DFT results

## CuAl2 in #140, substitutional Rh impurity at the Cu site (RhCu)
r2SCAN results
remark: not checked against measurements
solution energy of Rh relative to bulk Rh and bulk Cu: -1.64 eV

## ZrN in #225, Ta at an interstitial site (Ta_{i})
r2SCAN results
remark: not checked against measurements
Ta defect formation energy (reference: elemental bulk Ta): 10.74 eV

## added Ru atom in a-TiB2, seeded in the largest open-volume sites and relaxed, site-averaged
r2SCAN results
remark: not checked against measurements; a learned potential made the glass; the glass settled further at some sites
formation energy in the Ru-rich limit (bulk Ru reference): -1.06 eV

## densified amorphous SiO2, one N2 molecule, at one cell's lowest site, centred 2.97 Å from the nearest atom of the undisturbed glass, closest contact N to O 2.97 Å
rev-vdW-DF2 on r2SCAN+rVV10 geometries results
remark: not checked against measurements; the glass is a bond-switching model
energy of solution from the gas phase (negative if energetically favourable): -0.22 eV

## an extra Co atom in fluorosilicate glass (SiOF) with 7% F, charge -1, Fermi level at mid-gap, mean over cells' lowest sites
PBEsol on r2SCAN geometries results
remark: not checked against measurements; the glass is a bond-switching model
formation energy in the Co-rich limit (bulk Co reference): 5.86 eV
solution energy relative to a free cobalt atom: 0.04 eV

## an extra Cu atom in amorphous Nb2O5, charge +2, Fermi level at mid-gap, mean over cells' lowest sites
PBEsol on r2SCAN geometries results
remark: not checked against measurements; a learned potential made the glass; the glass settled further in some cells
formation energy in the Cu-rich limit (bulk Cu reference): 0.08 eV
solution energy relative to a free copper atom: -4.00 eV

## an extra Ru atom in phosphosilicate glass with one P to eight Si, charge -1, Fermi level at mid-gap, mean over cells' lowest sites
HSE06 on r2SCAN geometries results
remark: not checked against measurements; the glass is a bond-switching model
solution energy relative to a free ruthenium atom: 0.16 eV

## Ta2C in #164, substitutional Ag impurity at the Ta site (AgTa)
r2SCAN results
remark: not checked against measurements
solution energy of Ag relative to bulk Ag and bulk Ta: 4.03 eV

## an extra Ru atom in amorphous Y2Si2O7, charge -1, Fermi level at mid-gap, mean over cells' lowest sites
PBEsol on r2SCAN geometries results
remark: not checked against measurements; a learned potential made the glass
formation energy in the Ru-rich limit (bulk Ru reference): 4.87 eV
solution energy relative to a free ruthenium atom: -2.89 eV

## C96H54 model of a-C:H at 36 at% H, one CO molecule, site of lowest insertion energy in one supercell, nearest atom of the unperturbed glass 2.67 Å from its center, tightest contact O–H 2.52 Å
rev-vdW-DF2 on r2SCAN+rVV10 geometries results
remark: not checked against measurements; the glass is a bond-switching model; for the intact gas, which may also react with the glass
energy of solution from the gas phase (negative if energetically favourable): -0.35 eV

## Al3Sc in #221, substitutional La impurity at the Sc site (LaSc), Δμ_i ≤ 0 and vacancy E_f ≥ 0 as the only bounds on the rich limits, no limits from other compounds
r2SCAN results
remark: not checked against measurements
solution energy of La under Al-rich conditions, relative to bulk La: -0.60 eV
solution energy of La under Sc-rich conditions, relative to bulk La: 1.37 eV

## TaC in #225, substitutional Ag impurity at the Ta site (AgTa)
r2SCAN results
remark: not checked against measurements
solution energy of Ag relative to bulk Ag and bulk Ta: 5.61 eV

## Ag in Fm-3m, F trapped at a vacancy, F next to 12 Ag, including the vacancy's formation, F taken from F2 gas
r2SCAN+rVV10 on rescaled r2SCAN geometries results
remark: not checked against measurements
solution energy without ZPE correction: -1.74 eV

## TiAl in #123, F trapped at a vacancy of Ti, F with 4 Ti neighbors, one Al vacates its site to form the antisite Al_Ti, incl. vacancy formation, μ_F from F2(g), μ_Ti from pure Ti
r2SCAN results
remark: not checked against measurements; run without spin, though r2SCAN would give the crystal moments
solution energy without ZPE correction: -1.05 eV
heat of solution with zero-point correction: -1.03 eV

## non-crystalline Ta3N5, one H2O molecule, site of lowest insertion energy in one supercell, nearest atom of the unperturbed glass 2.05 Å from its center, tightest contact H–N 1.62 Å
rev-vdW-DF2 on r2SCAN+rVV10 geometries results
remark: not checked against measurements; a learned potential made the glass; bonds of the glass change; for the intact gas, which may also react with the glass
energy of solution from the gas phase (negative if energetically favourable): -0.52 eV

## NiAl in #221, substitutional Cu impurity at the Ni site (CuNi)
r2SCAN results
remark: not checked against measurements
solution energy of Cu relative to bulk Cu and bulk Ni: 0.76 eV

## non-crystalline Nb2O5, one Ne atom, site of lowest insertion energy in one supercell, nearest atom of the unperturbed glass 2.61 Å from its center, tightest contact Ne–O 2.67 Å
PBE0-D3(BJ) on r2SCAN+rVV10 geometries results
remark: not checked against measurements; a learned potential made the glass
energy of solution from the gas phase (negative if energetically favourable): 0.05 eV

## Ca interstitial in amorphous SiBCN with an H content of 8%, q = 0, ensemble mean over amorphous models, lowest-energy site in each
r2SCAN+rVV10 on r2SCAN geometries results
remark: not checked against measurements; the glass is a bond-switching model; the guest binds to a flaw of the glass in some cells; the glass settled further in some cells
formation energy in the Ca-rich limit (bulk Ca reference): -3.65 eV
solution energy relative to a free calcium atom: -5.89 eV

## added Be atom in a-Ti42C17N41, seeded in the largest open-volume sites and relaxed, site-averaged
RPBE on r2SCAN geometries results
remark: not checked against measurements; a learned potential made the glass
formation energy in the Be-rich limit (bulk Be reference): -0.41 eV

## an extra Cu atom in amorphous Al2SiO5, charge -1, Fermi level at mid-gap, mean over cells' lowest sites
r2SCAN results
remark: not checked against measurements; a learned potential made the glass
formation energy in the Cu-rich limit (bulk Cu reference): 3.32 eV
solution energy relative to a free copper atom: -0.58 eV

## Ir in #225, I at an interstitial site (I_{i}), minimum-energy position, CN = 6 (I–Ir), via dissociation of HI into dissolved I and free H2
r2SCAN+rVV10 on rescaled r2SCAN geometries results
remark: not checked against measurements; the small cell strains the interstitial, raising its energy
solution energy without ZPE correction: 12.79 eV
zero-point-corrected dissolution energy (zero-point term from r²SCAN): 12.83 eV

## TiB2 in #191, Cu at an interstitial site (Cu_{i})
PBEsol on r2SCAN geometries results
remark: not checked against measurements; may not be converged with the cell's size; it pushes an atom of B off its site
Cu defect formation energy (reference: elemental bulk Cu): 7.93 eV

## a-SiCN:H (21 at.% H, Si46N32C26H28), one NH3 molecule, site of lowest insertion energy in one supercell, nearest atom of the unperturbed glass 0.4 Å from its center, tightest contact N–Si 1.86 Å
PBE0-D3(BJ) on r2SCAN+rVV10 geometries results
remark: not checked against measurements; the glass is a bond-switching model; bonds of the glass change; for the intact gas, which may also react with the glass; counted from a lower form of the glass
energy of solution from the gas phase (negative if energetically favourable): -1.91 eV

## amorphous SiBCN with 8% H (modelled as Si28B24N54C8H10), one N2 molecule, at one cell's lowest site, centred 3 Å from the nearest atom of the undisturbed glass, closest contact N to H 2.62 Å
rev-vdW-DF2 on r2SCAN+rVV10 geometries results
remark: not checked against measurements; the glass is a bond-switching model; for the intact gas, which may also react with the glass
energy of solution from the gas phase (negative if energetically favourable): -0.30 eV

## added La atom in a-La2O3, charge state +3, E_F at midgap, averaged over the lowest-energy site of each cell
r2SCAN results
remark: not checked against measurements; a learned potential made the glass; the glass settled further in some cells
formation energy in the La-rich limit (bulk La reference): -5.36 eV
solution energy relative to a free lanthanum atom: -9.29 eV

## TiAl3 in I4/mmm, interstitial O, most stable site, O taken from O2 gas
r2SCAN+rVV10 on rescaled r2SCAN geometries results
remark: not checked against measurements
solution energy without ZPE correction: -2.36 eV
zero-point-corrected dissolution energy (zero-point term from r²SCAN): -2.34 eV

## amorphous silicon oxycarbide with 9% C and no H (modelled as Si42C10O64), one H2O molecule, at one cell's lowest site, centred 2.61 Å from the nearest atom of the undisturbed glass, closest contact H to O 2.09 Å
PBE0-D3(BJ) on r2SCAN+rVV10 geometries results
remark: not checked against measurements; the glass is a bond-switching model; for the intact gas, which may also react with the glass
energy of solution from the gas phase (negative if energetically favourable): -0.51 eV

## V2N in P-31m, interstitial W
RPBE on r2SCAN geometries results
remark: not checked against measurements; it pushes an atom of V off its site
W defect formation energy (reference: elemental bulk W): 6.27 eV

## phosphorus-doped oxide (PSG) with 1 P per 8 Si (Si32P4O74 cell), one Cl2 molecule, site of lowest insertion energy in one supercell, nearest atom of the unperturbed glass 2.89 Å from its center, tightest contact Cl–O 3.06 Å
r2SCAN on r2SCAN+rVV10 geometries results
remark: not checked against measurements; the glass is a bond-switching model
energy of solution from the gas phase (negative if energetically favourable): 0.03 eV

## added Sb atom in a-Si3N4, charge state +2, E_F at midgap, averaged over the lowest-energy site of each cell
DD-PBE0 on r2SCAN geometries results
remark: not checked against measurements; a learned potential made the glass; the guest binds to a flaw of the glass in some cells
solution energy relative to a free antimony atom: 1.45 eV

## added Ga atom in a-Si3N4, charge state +1, E_F at midgap, averaged over the lowest-energy site of each cell
r2SCAN results
remark: not checked against measurements; a learned potential made the glass; the guest binds to a flaw of the glass in some cells; the glass settled further in some cells
formation energy in the Ga-rich limit (bulk Ga reference): 1.07 eV
solution energy relative to a free gallium atom: -1.77 eV

## amorphous Ga2O3, one H2 molecule, at one cell's lowest site, centred 2.41 Å from the nearest atom of the undisturbed glass, closest contact H to O 2.16 Å
r2SCAN+rVV10 results
remark: not checked against measurements; a learned potential made the glass; for the intact gas, which may also react with the glass
energy of solution from the gas phase (negative if energetically favourable): 0.06 eV
zero-point energy (ZPE) contribution to the energy of solution: 0.13 eV